When the bimolecular gas-phase exchange GeH2(CH2CH3)2 + Zn(C2H5)2 → GeH(CH2CH3)3 + ZnH(C2H5) is calculated with ωB97M-V//ωB97X-D3(BJ), the Eckart tunneling correction factor for the highest transition state at 100 °C is 1, the Eckart tunneling correction factor for the highest transition state at 200 °C is 1, the Eckart tunneling correction factor for the highest transition state at 300 °C is 1 and the Eckart tunneling correction factor for the highest transition state at 400 °C is 1.
When the homogeneous gas reaction in which Pt(CH2CHCH2)2 oxidatively adds HBr to afford PtH(CH2CHCH2)2Br is calculated with ωB97M-V//ωB97X-D3(BJ), the Eckart tunneling correction factor for the highest transition state at 100 °C is 1.2, the Eckart tunneling correction factor for the highest transition state at 200 °C is 1.1, the Eckart tunneling correction factor for the highest transition state at 300 °C is 1.1 and the Eckart tunneling correction factor for the highest transition state at 400 °C is 1.1.
When the gas-phase protolysis RuCl2(CO)3 + HI → RuClI(CO)3 + HCl is calculated with ωB97M-V//ωB97X-D3(BJ), the Eckart tunneling correction factor for the highest transition state at 100 °C is 1, the Eckart tunneling correction factor for the highest transition state at 200 °C is 1, the Eckart tunneling correction factor for the highest transition state at 300 °C is 1 and the Eckart tunneling correction factor for the highest transition state at 400 °C is 1.
When the gas-phase protolysis MoO2(acac)2 + HI → MoO2(acac)I + Hacac (Hacac: acetylacetone (enol), acac: acetylacetonate) is calculated with ωB97M-V//ωB97X-D3(BJ), the Eckart tunneling correction factor for the highest transition state at 100 °C is 1, the Eckart tunneling correction factor for the highest transition state at 200 °C is 1, the Eckart tunneling correction factor for the highest transition state at 300 °C is 1 and the Eckart tunneling correction factor for the highest transition state at 400 °C is 1.
We ran ωB97M-V//ωB97X-D3(BJ) on the gas-phase abstraction Ti(CH3CH(CH3)O)4 + OH → Ti(CH3CH(CH2)O)(CH3CH(CH3)O)3 + H2O and found that its Eckart tunneling correction factor for the highest transition state at 100 °C is 1, its Eckart tunneling correction factor for the highest transition state at 200 °C is 1, its Eckart tunneling correction factor for the highest transition state at 300 °C is 1 and its Eckart tunneling correction factor for the highest transition state at 400 °C is 1.
We ran ωB97M-V//ωB97X-D3(BJ) on the bimolecular gas-phase exchange HfHF3 + SiH4 → HfH2F2 + SiH3F and found that its Eckart tunneling correction factor for the highest transition state at 100 °C is 1, its Eckart tunneling correction factor for the highest transition state at 200 °C is 1, its Eckart tunneling correction factor for the highest transition state at 300 °C is 1 and its Eckart tunneling correction factor for the highest transition state at 400 °C is 1.
We ran ωB97M-V//ωB97X-D3(BJ) on the reaction in which gaseous TaBr5 and Al(N(CH3)2)3 swap ligands to produce gaseous Ta(N(CH3)2)Br4 and Al(N(CH3)2)2Br and found that its Eckart tunneling correction factor for the highest transition state at 100 °C is 1, its Eckart tunneling correction factor for the highest transition state at 200 °C is 1, its Eckart tunneling correction factor for the highest transition state at 300 °C is 1 and its Eckart tunneling correction factor for the highest transition state at 400 °C is 1.
When the gas-phase protolysis RuCl4 + H2O2 → Ru(OOH)Cl3 + HCl is calculated with ωB97M-V//ωB97X-D3(BJ) (remark: spin-contaminated), the Eckart tunneling correction factor for the highest transition state at 100 °C is 1.8, the Eckart tunneling correction factor for the highest transition state at 200 °C is 1.4, the Eckart tunneling correction factor for the highest transition state at 300 °C is 1.3 and the Eckart tunneling correction factor for the highest transition state at 400 °C is 1.2.
When the gas-phase protolysis BCl(OCH3)2 + CH3OH → B(OCH3)3 + HCl is calculated with ωB97M-V//ωB97X-D3(BJ), the Eckart tunneling correction factor for the highest transition state at 100 °C is 1.1, the Eckart tunneling correction factor for the highest transition state at 200 °C is 1, the Eckart tunneling correction factor for the highest transition state at 300 °C is 1 and the Eckart tunneling correction factor for the highest transition state at 400 °C is 1.
When the bimolecular gas-phase exchange AlH(CH3)Cl + SiH4 → AlH2Cl + SiH3CH3 is calculated with ωB97M-V//ωB97X-D3(BJ), the Eckart tunneling correction factor for the highest transition state at 100 °C is 1.1, the Eckart tunneling correction factor for the highest transition state at 200 °C is 1.1, the Eckart tunneling correction factor for the highest transition state at 300 °C is 1 and the Eckart tunneling correction factor for the highest transition state at 400 °C is 1.
When the insertion RhH(CO)4(g) + SiCl2(g) → Rh(SiHCl2)(CO)4(g) is calculated with ωB97M-V//ωB97X-D3(BJ), the Eckart tunneling correction factor for the highest transition state at 100 °C is 1.1, the Eckart tunneling correction factor for the highest transition state at 200 °C is 1, the Eckart tunneling correction factor for the highest transition state at 300 °C is 1 and the Eckart tunneling correction factor for the highest transition state at 400 °C is 1.
When the protonolysis reaction SiI3OCH3(g) + HI(g) → SiI4(g) + CH3OH(g) is calculated with ωB97M-V//ωB97X-D3(BJ), the Eckart tunneling correction factor for the highest transition state at 100 °C is 1, the Eckart tunneling correction factor for the highest transition state at 200 °C is 1, the Eckart tunneling correction factor for the highest transition state at 300 °C is 1 and the Eckart tunneling correction factor for the highest transition state at 400 °C is 1.
When the protonolysis reaction Mo(CH2CHCH2)4(g) + CH3OH(g) → Mo(CH2CHCH2)3(CH3O)(g) + CH3CHCH2(g) is calculated with ωB97M-V//ωB97X-D3(BJ), the Eckart tunneling correction factor for the highest transition state at 100 °C is 2.8, the Eckart tunneling correction factor for the highest transition state at 200 °C is 1.8, the Eckart tunneling correction factor for the highest transition state at 300 °C is 1.5 and the Eckart tunneling correction factor for the highest transition state at 400 °C is 1.3.
When the gas-phase protolysis Ir(CH2CHCHCH2)Cp + CH3OH → Ir(CH2CHCHCH2)(CH3O) + CpH is calculated with ωB97M-V//ωB97X-D3(BJ), the Eckart tunneling correction factor for the highest transition state at 100 °C is 1, the Eckart tunneling correction factor for the highest transition state at 200 °C is 1, the Eckart tunneling correction factor for the highest transition state at 300 °C is 1 and the Eckart tunneling correction factor for the highest transition state at 400 °C is 1.
When the protonolysis reaction InH2Cl(g) + H2(g) → InH3(g) + HCl(g) is calculated with ωB97M-V//ωB97X-D3(BJ), the Eckart tunneling correction factor for the highest transition state at 100 °C is 1.8, the Eckart tunneling correction factor for the highest transition state at 200 °C is 1.4, the Eckart tunneling correction factor for the highest transition state at 300 °C is 1.3 and the Eckart tunneling correction factor for the highest transition state at 400 °C is 1.2.
We ran ωB97M-V//ωB97X-D3(BJ) on the gas-phase oxygen transfer Rh(Me-amd)(CO)2 + N2O → RhO(Me-amd)(CO)2 + N2 (Me-amd: N,N'-dimethylacetamidinate) and found that its Eckart tunneling correction factor for the highest transition state at 100 °C is 1.4, its Eckart tunneling correction factor for the highest transition state at 200 °C is 1.2, its Eckart tunneling correction factor for the highest transition state at 300 °C is 1.2 and its Eckart tunneling correction factor for the highest transition state at 400 °C is 1.1.
We ran ωB97M-V//ωB97X-D3(BJ) on the gas-phase abstraction MoCp2Cl2 + CH3 → MoCp2Cl + CH3Cl and found that its Eckart tunneling correction factor for the highest transition state at 100 °C is 1.2, its Eckart tunneling correction factor for the highest transition state at 200 °C is 1.1, its Eckart tunneling correction factor for the highest transition state at 300 °C is 1.1 and its Eckart tunneling correction factor for the highest transition state at 400 °C is 1.1.
We ran ωB97M-V//ωB97X-D3(BJ) on the protonolysis reaction HfFI3(g) + HI(g) → HfI4(g) + HF(g) and found that its Eckart tunneling correction factor for the highest transition state at 100 °C is 1.4, its Eckart tunneling correction factor for the highest transition state at 200 °C is 1.2, its Eckart tunneling correction factor for the highest transition state at 300 °C is 1.1 and its Eckart tunneling correction factor for the highest transition state at 400 °C is 1.1.
When the gas-phase protolysis W(NH2)3Cl2 + NH3 → W(NH2)4Cl + HCl is calculated with ωB97M-V//ωB97X-D3(BJ), the Eckart tunneling correction factor for the highest transition state at 100 °C is 1, the Eckart tunneling correction factor for the highest transition state at 200 °C is 1, the Eckart tunneling correction factor for the highest transition state at 300 °C is 1 and the Eckart tunneling correction factor for the highest transition state at 400 °C is 1.
When the gas-phase protolysis WCl5 + CH3CH2OH → W(CH3CH2O)Cl4 + HCl is calculated with ωB97M-V//ωB97X-D3(BJ), the Eckart tunneling correction factor for the highest transition state at 100 °C is 1, the Eckart tunneling correction factor for the highest transition state at 200 °C is 1, the Eckart tunneling correction factor for the highest transition state at 300 °C is 1 and the Eckart tunneling correction factor for the highest transition state at 400 °C is 1.
When the gas-phase ligand exchange MoHCl3 + SiH4 → MoH2Cl2 + SiH3Cl is calculated with ωB97M-V//ωB97X-D3(BJ), the Eckart tunneling correction factor for the highest transition state at 100 °C is 1, the Eckart tunneling correction factor for the highest transition state at 200 °C is 1, the Eckart tunneling correction factor for the highest transition state at 300 °C is 1 and the Eckart tunneling correction factor for the highest transition state at 400 °C is 1.
When the homogeneous gas reaction in which MoBr4 oxidatively adds CH3CH2I to afford Mo(C2H5)Br4I is calculated with ωB97M-V//ωB97X-D3(BJ) (ωB97X-V for some structures) (remark: spin-contaminated), the Eckart κ(T) at T = 100 °C for the highest TS of the reaction on the singlet surface is 1.1, the Eckart κ(T) at T = 200 °C for the highest TS of the reaction on the singlet surface is 1, the Eckart κ(T) at T = 300 °C for the highest TS of the reaction on the singlet surface is 1 and the Eckart κ(T) at T = 400 °C for the highest TS of the reaction on the singlet surface is 1.
We ran ωB97M-V//ωB97X-D3(BJ) on the gas-phase protolysis MoHCp2F + HF → MoCp2F2 + H2 and found that its Eckart tunneling correction factor for the highest transition state at 100 °C is 1.3, its Eckart tunneling correction factor for the highest transition state at 200 °C is 1.2, its Eckart tunneling correction factor for the highest transition state at 300 °C is 1.1 and its Eckart tunneling correction factor for the highest transition state at 400 °C is 1.1.
When the gas-phase ligand exchange Ir(Me-amd)(CO)2 + SiH2Cl2 → IrCl(CO)2 + SiH2ClN(C(CH3)(NCH3))(CH3) (Me-amd: N,N'-dimethylacetamidinate) is calculated with ωB97M-V//ωB97X-D3(BJ), the Eckart tunneling correction factor for the highest transition state at 100 °C is 1, the Eckart tunneling correction factor for the highest transition state at 200 °C is 1, the Eckart tunneling correction factor for the highest transition state at 300 °C is 1 and the Eckart tunneling correction factor for the highest transition state at 400 °C is 1.